First-principles data

According to HSE06, OsGe2 (C2/m) has a calculated minimum vertical gap between the valence and conduction bands of 0.77 eV.